DFT results

Crystal; Space group; Theory; Volume-normalized absorption cross section of a small nanosphere in water (400–700 nm) [μm²/μm³]; Volume-normalized absorption cross section of a small nanosphere in water (700–1350 nm) [μm²/μm³]
NiIrCu2; P4mm, #99; r²SCAN; 14; 2.7
VMnB4; P6/mmm, #191; r²SCAN; 15; 5.1
ZrPd6Pt5; Immm, #71; r²SCAN; 14; 3.1
Y2RuZn2; C2/m; r²SCAN; 18; 5.3
Ca2Pd2Ag; Immm; r²SCAN; 25; 8.7
Pa2NiSi3; Pmm2, #25; r²SCAN; 14; 5.9
Ca2ZrIr4Ge3; P-4m2, #115; r²SCAN; 13; 5.4
Mg3AgZn8; P3m1; r²SCAN; 7.2; 2.6
Hf2Rh4Pd2B; I4/mmm, #139; r²SCAN; 8.7; 3.0
Sc8CSe3S4; R-3m; r²SCAN; 24; 14
TaFeNiRh; Pmmm, #47; r²SCAN; 7.4; 2.7
zirconium monobromide (ZrBr); R-3m, #166; r2SCAN+rVV10; 9.5; 3.7
Pd2IrS2; Ibam; r²SCAN; 14; 4.9
BaPd2GaSb; P4/nmm, #129; r²SCAN; 32; 6.2
BaAgO2; Cmcm, #63; r²SCAN; 23; 1.9
Ba2InBi2; Cmc2_1, #36; r2SCAN+rVV10; 11; 4.3